Simulation summary

Within r2SCAN molecular dynamics, the recoil ejection of Al from the surface of initially bare Al(110), then modified (added O: 2.2 per nm²) (kick along the outward normal to the Al atom, which has 6 Al-Al and 2 Al-O bonds to the surface and lies 1.29 Å below the highest atom, 0.90 nm² cell at 0 K, one trajectory after a recoil of 8.335 eV) is found to have a rise of the Al (at 7.16 fs) of 0.54 Å, a rise of the Al (at 15.94 fs) of 1.06 Å, a rise of the Al (at 24.91 fs) of 1.51 Å, a rise of the Al (at 36.33 fs) of 2.05 Å, a rise of the Al (at 48.25 fs) of 2.58 Å and a rise of the Al (at 58.51 fs) of 3.03 Å.